Within PBEsol, the bcc Mo Σ13(510)[001] symmetric tilt GB with Mn solute (replacing Mo, 1.32 solute atoms per nm²) (remark: the functionals differ on the solute's moment) is found to have a magnetic moment of the Mn solute of 0.94 μB.